First-principles data

Ta8In2SnPbC4 in Imm2 was studied in DFT (r2SCAN), where its heat of formation equals -0.39 eV atom⁻¹.